DFT results

Within HISS, an O vacancy with added 2 H near the interface of monoclinic HfO2(001) on amorphous SiO2 (0.2 Å into the monoclinic HfO2 from interface 1) (remark: one site in one model; a metastable level in HSE06; a nearby site is lower; a lower state of another sort isn't counted; includes a wider rearrangement of the stack; the same calculation in HSE06 missed its lab check) is found to have a Fermi level above the monoclinic HfO₂ VBM at which charge states +2 and +1 have equal formation energy of 5.20 eV.